Computed values

When the (110) surface of Au5Ag4Zn4 in I4/m (21.3 Å film) is calculated with r2SCAN meta-GGA, the work function is 4.06 eV.

When the W_{Mo} defect (next to 6 Al and 8 Mo) in Al3Mo4 in I4/mmm (sublattice concentration 1/20) is calculated with DFT-LDA, the density of states within about 0.4 eV of the Fermi level is 0.547 states/eV per atom.

We ran r2SCAN meta-GGA on P substituting for N (site 2 of 2) in Nb8CN3 in P-3m1 (1 in 12) and found that its density of states within about 0.4 eV of the Fermi level is 0.431 states/eV per atom.

We ran HSE06 hybrid DFT on the Pb_{Ga} defect in GaZn3Ca in I4mm (sublattice concentration 1/5) and found that its density of states within about 0.4 eV of the Fermi level is 0.346 states/eV per atom.

We ran r2SCAN meta-GGA on Au substituting for Ni in Ta3Ni in Pm-3n (1 in 8) and found that its substitution energy is 0.13 eV.

When a neutral Co vacancy in Mo2Ru3Co3 in P-6m2 (24-atom cell, from the pure elements) is calculated with HSE06 hybrid DFT (remark: doubtful: it includes the strain energy of another functional's geometry), the formation energy is 1.73 eV.

When Ga3InP3Sb in Pmm2 is calculated with HSE06 hybrid DFT, the theoretical widest gap near the Fermi level is 0.635 eV and the theoretical gap between filled and empty levels is 0.635 eV.

We ran HSE06 hybrid DFT on a (110) slab of Au2ScMg (thickness: approx. 9 Å) and found that its density of states within about 0.2 eV of the Fermi level is 0.429 states/eV per atom.

When the (11-20) surface of CoPd3 in R-3m (8.1 Å film) is calculated with GGA-PBEsol, the work function is 4.78 eV.

We ran GGA-PBEsol on AlFe3Y2 in R-3m and found that its density of states within about 0.4 eV of the Fermi level is 1.001 states/eV per atom, its spin polarisation near the Fermi level is -25.02 % and its largest spin moment on one atom is 1.568 μB.

When the Sn_{Al} defect (site 1 of 3) in Al2GaCu3Se6 in C2 (sublattice concentration 1/8) is calculated with vdW-DF-C09 (remark: doubtful), the net spin moment of the cell is 0.301 μB and the largest spin moment on one atom is 0.051 μB.

We ran r2SCAN+SOC on the neutral B_{i} defect in Zn2Pd2Ca in I4/mmm (30-atom simulation cell) and found that its density of states within about 0.4 eV of the Fermi level is 0.348 states/eV per atom.